Calculated properties

We ran DFT (r2SCAN) on a (100)-oriented Tl$_3$ClBr$_2$ surface [Immm, No. 71] (11.5 Å thick layer) and found that its E$_{vac}$ − E$_{CBM}$ is 3.13 eV.